Computed values

Crystal, Symmetry, Case, Functional, Calculated bandgap energy [eV], experiment
Ce₆S₁₇Si₄, "P-1, no. 2", structure from r2SCAN relaxation, HISS, 4.05, band gap = 2.56 eV (triclinic)